Computed values

With r2SCAN, we obtain for Sc4C2BiS [P-6m2, no. 187] a K_0 of 110 GPa.

Calculations on BaAgIn2 [Cmcm] with r2SCAN yield a K_0 of 39 GPa.

With r²SCAN+rVV10, we obtain for C22H34Cu2I2O4S4 [C2/m, no. 12] a K_0 of 14 GPa.

With r2SCAN, we obtain for Al3Sc2Ge2 [C2/m, no. 12] a K_0 of 94 GPa.

With r2SCAN, we obtain for Sc5CN4 [I4/m, no. 87] a K_0 of 201 GPa.

Calculations on KTi(SO4)2·H2O [P2_1/m, no. 11] with r²SCAN+U yield a K_0 of 40 GPa.

Calculations on Ir5AgS8 [F-43m, no. 216] with r2SCAN yield a K_0 of 133 GPa.

With r2SCAN, we obtain for Dy2OSeF2 [P63/m] a K_0 of 101 GPa.

Calculations on Zn3Hf3N [Fd-3m, no. 227] with r2SCAN yield a K_0 of 150 GPa.

With r2SCAN, we obtain for Al3Pd2RhZr3 [P-62m, no. 189] a K_0 of 150 GPa.

Calculations on Rh2MnMg [P4/mmm, no. 123] with r2SCAN yield a K_0 of 148 GPa.

Calculations on ZnAu2Ag9 [P4/mmm, no. 123] with r2SCAN yield a K_0 of 111 GPa.